compound & system & method & remark & result \\
\hline
InAlP₂ (space group P-4m2) with 12.5% of the Al atoms replaced by C (1.4×10²¹ cm⁻³) & chemically ordered alloy, neutral supercell dopants, host r2SCAN lattice constants, m site symmetry, SOC neglected & HSE06 on r2SCAN geometries & not checked against measurements; another form is close in energy, and other methods may prefer it; the valence band edge is ill-defined & calculated centre of gravity of the minority-spin impurity band in the band gap above the top of the valence band 1.82 eV; calculated minority-spin in-gap impurity band minimum (energy above the VBM) 1.63 eV; calculated in-gap IB maximum, E_max − Ev (minority spin) 1.89 eV; minority-spin (↓) in-gap IB filling 0.0 %; proportion of the impurity-induced minority-spin gap states residing on carbon 31 %; degree of localisation of the minority-spin in-gap impurity band on the atoms neighbouring C 18 % \\
P-4m2 InAlP₂ with 6.8×10²⁰ Ge atoms/cm³ occupying 6.25% of the In positions & ordered alloy, periodic dopants in charge state q = 0, undoped lattice parameters from r2SCAN, w/o SOC & TASK on r2SCAN geometries & not checked against measurements & calculated centre of gravity of the minority-spin impurity band in the band gap above the top of the valence band 2.28 eV; calculated minority-spin in-gap impurity band minimum (energy above the VBM) 2.06 eV; calculated in-gap IB maximum, E_max − Ev (minority spin) 2.37 eV; minority-spin (↓) in-gap IB filling 1 %; proportion of the impurity-induced minority-spin gap states residing on germanium 27 %; degree of localisation of the minority-spin in-gap impurity band on the atoms neighbouring Ge 40 % \\